Computed values

With r2SCAN+rVV10, we obtain for a short-circuited TiN(111)/Hf0.5Zr0.5O2(001)/TiN(111) capacitor with a polar Pca2_1 film and Ti-terminated electrodes (8 cation planes thick, ordered alloy, rock-salt TiN strained to fit the film, abrupt single-domain model, polarization counted from cubic fluorite, with Zr in place of all the outermost cations at its top interface, polarized away from the top interface, planes counted from the interface that the polarization points away from) (remark: not checked against measurements; the film became distorted at an interface) a g(E_F) for cation layer 7 of 0.062 per eV per cation and a g(E_F) for cation layer 8 of 0.33 per eV per cation.
With ωB97M-V/SMD//B3LYP-D4, we obtain for the cleavage of the Si–O bond in the Zr silicate model cluster SiF3-OZr(OH)3 by aqueous HF in the presence of H3O⁺ (3 extra explicit H2O, [preassociated etchant] = 1 M, associative mechanism) (remark: this method missed its lab check; includes the metal's uptake of water; the metal may hold too few waters; forms with a further bridge, which can be much lower, were left out) a ΔE_elec of the adduct intermediate Int3 vs. separated reactants of -170.4 kJ/mol, an electronic energy of the fourth transition state relative to the separated reactants (Si-O breaks and H transfer) of -137.2 kJ/mol and an electronic energy ΔE of the product complex referenced to the free reactants of -159.8 kJ/mol.
With LAK on r2SCAN geometries, we obtain for β-Ga2O3 (space group C2/m) doped with 6.3×10²⁰ cm⁻³ V substituting for 1.67% of the Ga (r2SCAN cell dimensions of the dopant-free crystal, periodic neutral dopants on 6-coordinate sites with O ligands, spin-orbit effects excluded) (remark: not checked against measurements) a CB velocity ratio (doped/undoped, corrected for zone folding, at the E_F expected for 1 e⁻ per dopant) of 0.98, an unfolded conduction-band spectral weight at the Fermi level expected for one electron per dopant of 98 %, a fraction of conduction-band weight on vanadium at the level one electron per dopant would fill to of 0.9 % and a projection of the pristine host conduction band onto the atom the dopant replaces, at the Fermi energy assuming one electron per dopant of 0.9 %.
Calculations on a Zn atom (bonded to 4 O; 3.72 Å from the defect) at an O vacancy holding two H (charge 0; as two H on metals; the missing O was bonded to 1 In and 3 Zn; nearest metals Zn at 1.9 Å, Zn at 2.0 Å, In at 2.1 Å, Zn at 2.7 Å and Zn at 2.9 Å) in indium zinc oxide (amorphous, 1 In per 2 Zn) with LAK on r2SCAN geometries (remark: such values missed their lab check; a learned potential made the glass) yield a C_Q(⁶⁷Zn) of 35.6 MHz.
With r2SCAN molecular dynamics, we obtain for the recoil ejection of Ti from the surface of TiN(100) with 2 O substituted for each N at 5.6 per nm², from the bare surface (kick along the outward normal to the Ti atom, which has 1 Ti-N and 4 Ti-O bonds to the surface and is outermost, 0.71 nm² cell at 0 K, one trajectory after a recoil of 14.67 eV) an outward normal displacement of Ti at t = 79.63 fs of 3.56 Å, an outward normal displacement of Ti at t = 99.28 fs of 4.03 Å and an outward normal displacement of Ti at t = 121.73 fs of 4.53 Å.
With HSE06 on r2SCAN geometries, we obtain for an O atom (bonded to 1 In, 1 Ga and 1 Zn; 2.47 Å from the defect) at an O vacancy holding two H (charge 0; as two H on metals; the missing O was bonded to 2 Ga and 1 Zn; nearest metals Zn at 1.7 Å, Ga at 1.9 Å, Ga at 2.1 Å, Ga at 3.1 Å and Zn at 3.3 Å) in amorphous In-Ga-Zn oxide (In:Ga:Zn = 1:2:1) (remark: such values missed their lab check; a learned potential made the glass) a ¹⁷O quadrupole coupling C_Q (eQV_zz/h) of 5.69 MHz.
Calculations on N on Si's site near the interface of pseudomorphic Si0.75Ge0.25 on Si(001) (depth 2.4 Å in Si0.75Ge0.25 from interface 1, 4 Si nearest neighbours) with TASK (remark: one site in one model; one charge is only metastable; the same calculation in HSE06 missed its lab check) yield a thermodynamic charge transition level ε(+1/0) referenced to the Si0.75Ge0.25 valence band maximum of -0.11 eV.
Calculations on a shorted capacitor of wurtzite Al0.67Sc0.33N (0001) on Pt(111) and under Pd(111) (8 cation planes thick, ordered alloy with zigzag chains of the rarer cation, fcc Pt and fcc Pd strained to fit the film, abrupt single-domain model, polarized away from the top interface, at the interface that the polarization points toward) with r2SCAN+rVV10 (remark: not checked against measurements) yield a 2D density of Al(film)···Pt(electrode) close contacts of 10.9 per nm², a min. contact length (film Al to electrode Pt) of 2.52 Å, an average Al–Pt contact length (Al in the film, Pt in the electrode) of 2.71 Å, a 2D density of Sc(film)···Pt(electrode) close contacts of 14.5 per nm², a min. contact length (film Sc to electrode Pt) of 2.69 Å and an average Sc–Pt contact length (Sc in the film, Pt in the electrode) of 3.14 Å.